Calculated properties

LAK on r²SCAN geometries run on amorphous InGaZnO4 of low density (4.75 g/cm³), O atom (bonded to 1 In, 1 Ga and 1 Zn; to 1 Ga and 2 Zn without the defect; 3.01 Å from the defect) at interstitial H (charge -1; as H on metal; nearest metals Zn at 1.6 Å, Zn at 1.7 Å, Ga at 3.7 Å, In at 3.8 Å and Zn at 3.9 Å) (remark: such values missed their lab check; a learned potential made the glass; usually not the lowest form at this charge; includes a lasting rearrangement of the glass; the sign means little, as η is near 1) finished: quadrupole coupling C_Q of ¹⁷O = -3.85 MHz